First-principles data

Compound & Symmetry & System & Method & Remark & Result \\
\hline
Pt-Ni compound Pt3Ni & R-3m & (11-20) slab, 6.8 Å thin film & HSE06 hybrid DFT & doubtful & density of states N(E) averaged over approximately E_F ± 0.2 eV 0.403 states/eV per atom \\
lithium thallium titanium chloride (LiTl2TiCl6) & R-3 & - & GGA-PBEsol & - & density of states N(E) averaged over approximately E_F ± 0.2 eV 0.664 states/eV per atom; spin polarisation in the vicinity of the Fermi level 100 %; maximum local spin moment 0.830 μB \\
Mg-Sc-Hf compound MgSc2Hf & P4/mmm & (110) slab, 11.3 Å thin film & HSE06 hybrid DFT & - & density of states N(E) averaged over approximately E_F ± 0.2 eV 0.869 states/eV per atom \\
Ru-Ni-Cu compound RuNi2Cu2 & R-3m & (11-20) slab, 6.4 Å thin film & GGA-PBEsol & - & density of states N(E) averaged over approximately E_F ± 0.2 eV 1.132 states/eV per atom; spin polarisation in the vicinity of the Fermi level -19.41 %; maximum local spin moment 0.413 μB \\
ordered Mg0.8Zn0.2In & P4/mmm & - & BEEF-vdW & doubtful & density of states N(E) averaged over approximately E_F ± 0.2 eV 0.374 states/eV per atom \\
Ta-Au-Ag compound TaAuAg & - & thin (110)-oriented layer, ~8 Å thick, outermost Ag replaced by Cd & HSE06 hybrid DFT & - & density of states N(E) averaged over approximately E_F ± 0.2 eV 0.387 states/eV per atom \\
Co-Pt-Ni compound Co3PtNi2 & P3m1 & (11-20) slab, 3.8 Å thin film & r2SCAN meta-GGA & - & density of states N(E) averaged over approximately E_F ± 0.2 eV 0.878 states/eV per atom; spin polarisation in the vicinity of the Fermi level -62.81 %; maximum local spin moment 2.175 μB \\
Ag-Al compound Ag5Al3 & - & thin (100)-oriented layer, film thickness ca. 9 Å, Miller indices {103} in the underlying tetragonal lattice, Cu substitution at the outermost Ag positions & HSE06 hybrid DFT & - & density of states N(E) averaged over approximately E_F ± 0.2 eV 0.293 states/eV per atom \\
La-Sc-Zn compound LaSc5Zn4 & P4/mmm & - & vdW-DF3-opt2 & - & density of states N(E) averaged over approximately E_F ± 0.2 eV 1.086 states/eV per atom \\
ScGeO (100) & P4/nmm & 5.5 Å thin film & vdW-DF-C09 & doubtful & density of states N(E) averaged over approximately E_F ± 0.2 eV 0.241 states/eV per atom \\
titanium vanadium carbide (TiVC) & I-4m2 & - & HSE06 hybrid DFT & - & density of states N(E) averaged over approximately E_F ± 0.2 eV 0.350 states/eV per atom \\
lanthanum zinc nickel germanide (LaZnNiGe2) & I-4m2 & - & DFT-LDA & - & density of states N(E) averaged over approximately E_F ± 0.2 eV 0.299 states/eV per atom \\